Within SCAN, Al8Y3Ba (P3m1) (remark: doubtful: it includes the strain energy of another functional's geometry) is found to have a formation enthalpy of -0.42 eV atom⁻¹.
Within DFT-r2SCAN, GaInSTe2 (Cc) (-1.5% equibiaxial strain in (001), other strain components zero) is found to have a static relative permittivity of 11.6.